DFT results

Formula & Symmetry & Case & Functional & Remark & Result \\
\hline
NiCoGaO4 & P4122 & at 600 K & r²SCAN+U & - & 50% quantile of the κ$_{L}$-weighted phonon frequency distribution for a 100 nm grain size 105 cm⁻¹; 90% quantile of the κ$_{L}$-weighted phonon frequency distribution for a 100 nm grain size 212 cm⁻¹ \\
NaAg$_{3}$O$_{2}$ & Ibam, No. 72 & T = 300 K & DFT-r2SCAN & - & median group speed of heat-carrying modes in the direction of best heat conduction 1.2 km/s; median τ of heat-carrying phonons along the κ$_{max}$ direction 5.3 ps \\
orthorhombic Cu$_{2}$GeSe$_{3}$ & Imm2, No. 44 & - & r²SCAN with spin–orbit coupling & The undoped crystal's own electrons and holes change the coefficient by 10 μV/K or more up to 10²¹ per cm³ at 300 K, up to 10²¹ at 600 K and up to 10²¹ at 900 K, and the second set's often at heavier doping and lower temperature too. Those values, of which some even have their sign reversed, hang on the overlap, and on giving electrons and holes the same relaxation time. r2SCAN can close a real gap & n$_{i}$ at 300 K 2.2e+20 cm^-3; n$_{i}$ at 600 K 2.8e+20 cm^-3; n$_{i}$ at 900 K 3.7e+20 cm^-3 \\
ordered Hf$_{0.5}$Ti$_{0.5}$S$_{2}$ & P2/m, No. 10 & hole carriers & HSE06 with spin–orbit coupling & - & thermopower at 600 K for a doping level of 1e+18 cm⁻³ 652 uV/K; thermopower at 600 K for a doping level of 1e+19 cm⁻³ 454 uV/K; thermopower at 600 K for a doping level of 1e+20 cm⁻³ 259 uV/K; thermopower at 600 K for a doping level of 1e+21 cm⁻³ 95 uV/K \\
PbAl2O4 & Ama2 & - & DFT-r2SCAN & - & highest longitudinal piezoelectric constant e 0.65 C/m²; highest longitudinal piezoelectric charge constant d 10.9 pC/N; max. piezo charge constant d (shear mode) 27.2 pC/N; hydrostatic piezoelectric strain coefficient (magnitude) 2.5 pC/N; largest longitudinal open-circuit electric field per unit uniaxial stress 98.5 mV m/N; (k_t²)_max 3.6 % \\
In2SnSe5 & P1 & - & r²SCAN and r²SCAN+rVV10 & - & RI for light linearly polarised in the direction θ = 65° (from z), φ = 96° (from x) 2.334; RI for light linearly polarised in the direction θ = 32° (from z), φ = −124° (from x) 2.620; RI for light linearly polarised in the direction θ = 72° (from z), φ = −3° (from x) 2.753 \\
ordered Mg$_{0.25}$Zn$_{0.75}$Se & I$\bar{4}$2m, No. 121 & T = 300 K & DFT-r2SCAN & - & κ$_{ph}$ 13 W/mK; phonon thermal conductivity of the isotopically pure crystal 13 W/mK; lattice thermal conductivity at a grain size of 100 nm 5.6 W/mK; lattice thermal diffusivity α$_{L}$ 7.8 mm²/s; C$_{V}$/V 1.65 MJ/(m³ K); heat-capacity-weighted relative anharmonic linewidth (% of phonon frequency) 0.85 \\
NaLi$_{2}$AcBi$_{2}$ & P$\bar{3}$m1, No. 164 & T = 300 K & r²SCAN+rVV10 & - & phonon thermal conductivity in the a direction inside one 100 nm grain 3.0 W/mK; single-grain lattice thermal conductivity κ$_{l}$ (b axis, 100 nm grain) 3.0 W/mK; intragrain lattice thermal conductivity along c for a grain size of 100 nm 1.8 W/mK \\
MgFeP$_{4}$O$_{12}$ & C2/c, No. 15 & - & r²SCAN+U and HSE06 & - & highest infrared-active longitudinal optical mode frequency 1374 cm⁻¹ \\
V5CAs3 & P63/mcm & - & DFT-r2SCAN & - & magnetic moment 0.00 μB/atom \\
ScAlO3 & R-3 & at 300 K & DFT-r2SCAN & - & cubic anharmonic force as a percentage of the harmonic force at classical thermal displacements 12; percentage of the inverse lifetime of heat-carrying phonons due to four-phonon collisions 3; off-diagonal contribution to lattice thermal conductivity in percent 4 \\
Ag3CuIn4Te8 & P-4 & - & r²SCAN+rVV10 & - & shortest Cu–Te bond length 2.59 Å; shortest Ag–Te bond length 2.76 Å; shortest In–Te bond length 2.80 Å \\